Simulation summary

* Cd2 Hg1 Te3 in Cc: r2SCAN with spin–orbit coupling SOC-induced valence-band spin splitting 0.00 meV, spin splitting ΔCB 0.00 meV, SOC-induced spin-splitting parameter α (conduction band) 0.08 eV Å
* rubidium vanadium(III) diphosphate (RbVP2O7) in P2_1/c: r2SCAN+U shifted to the HSE06 gap long-wavelength limit of the optical refractive index n∞ 1.65, electronic dielectric constant 2.72, refractive index n (λ = 589 nm) 1.67, Δn (long-wavelength limit) 0.049, birefringence Δn at 589 nm 0.057, V-number 37
* Au3 Ca2 Sn1 in Pmm2: r2SCAN density of states at the Fermi energy 0.38 per eV per atom
* Ge1 Pt2 Y1 in Cmcm: r2SCAN ρ × λ (worst axis) 33.1 ×10⁻¹⁶ Ω m²
* La1 N4 Ta2 in Cmcm: r2SCAN L* (CIELAB colour) 63, CIE a* 2, colour coordinate b* -2, metric chroma C*ab 3
* Sc1 Se6 Y5 in C2/m: r2SCAN Y 4d contribution to N(EF) in states per eV per Y atom 0.80, Sc 3d contribution to N(EF) in states per eV per Sc atom 1.28, Se 4p contribution to N(EF) in states per eV per Se atom 0.077
* C10H12N2 in P2_1/c: r2SCAN+rVV10 dNN(H–N) 1.01 Å, dNN(C–H) 1.08 Å, dNN(C–N) 1.36 Å
* KBiGeS4 in P21/c: HSE06 theoretical bandgap 2.58 eV